First-principles data

Within r2SCAN, a (0001)-oriented surface of Ca1 Cu2 Ga1 (P6₃/mmc) is found to have an E_surf of 0.9 J m-2. A (110)-oriented surface of ordered Mg₀.₅Zn₀.₅Sc₃Ti₄N₈ (P222) was studied in r2SCAN, where its E_surf equals 1.3 J m-2. Within r2SCAN+rVV10, a (0001)-oriented surface of S2 Sb2 Te1 (R3m) is found to have an E_surf of 0.2 J m-2. Within r2SCAN+rVV10, a (011)-oriented surface of Hf1 Sr2 Te4 (Pbam) is found to have an E_surf of 0.5 J m-2. A (001)-oriented surface of orthorhombic LaGaO₃ (Pnma) was studied in r2SCAN, where its E_surf equals 1.4 J m-2. The (012) surface of KNaLi2Mg2Si2S8 (Pca21) was studied in r2SCAN+rVV10 (remark: perhaps lowered by a distortion), where its E_surf equals 0.5 J m-2. The (132) surface of Hf3CoIr2Bi3 (Imm2) (no spin) was studied in r2SCAN (remark: may be polar), where its E_surf equals 1.5 J m-2. Within r2SCAN, a (010)-oriented surface of Li3 Ni7 O11 Ti1 (P1) (remark: may be polar) is found to have an E_surf of 1.4 J m-2. Within r2SCAN, a (0001)-oriented surface of shandite-type Ni₃In₂Se₂ (spin-paired calculation) is found to have an E_surf of 0.5 J m-2. Within r2SCAN, a (202̄1)-oriented surface of Ag4 Al1 Ba1 (P6̄m2) is found to have an E_surf of 0.8 J m-2. A (110)-oriented surface of K4 O4 Sn1 (P1̄) was studied in r2SCAN, where its E_surf equals 0.4 J m-2. The (101) surface of PtHg (P4/mmm) was studied in r2SCAN, where its E_surf equals 0.9 J m-2. Within r2SCAN, a (100)-oriented surface of Al5 As2 Bi1 Ga4 Sb6 (P1) is found to have an E_surf of 0.6 J m-2. A (112̄0)-oriented surface of Ba1 Br3 Cl11 W6 (R3) was studied in r2SCAN, where its E_surf equals 0.2 J m-2. Within r2SCAN, a (031)-oriented surface of Be8 Si3 (Ibam) (remark: perhaps lowered by a distortion) is found to have an E_surf of 0.4 J m-2. Within r2SCAN, the (2-1-12) surface of SrBi2O6 (P-31m) (remark: may be polar) is found to have an E_surf of 0.8 J m-2. Within r2SCAN+rVV10, the (120) surface of epsilon-Bi2O3 (Pccn) is found to have an E_surf of 0.5 J m-2. A (101̄4)-oriented surface of K1 Sb1 Te2 (R3̄m) was studied in r2SCAN+rVV10, where its E_surf equals 0.3 J m-2. Within PBEsol, a (001)-oriented surface of O9 S2 Sb2 (C2) is found to have an E_surf of 0.1 J m-2. A (112)-oriented surface of H4 Li1 Y1 (I4₁/a) was studied in r2SCAN, where its E_surf equals 0.7 J m-2. A (100)-oriented surface of C4 Ga1 Ti3 (Pm3̄m) was studied in r2SCAN, where its E_surf equals 1.5 J m-2. The (10-17) surface of Li4BaSe3 (R-3m) was studied in r2SCAN+rVV10, where its E_surf equals 0.5 J m-2. Within r2SCAN, a (201)-oriented surface of Ge1 N2 Si2 (Cmc2₁) (remark: may be polar) is found to have an E_surf of 2.0 J m-2. Within r2SCAN, a (213)-oriented surface of chalcopyrite BeGeAs₂ (remark: may be polar) is found to have an E_surf of 1.1 J m-2.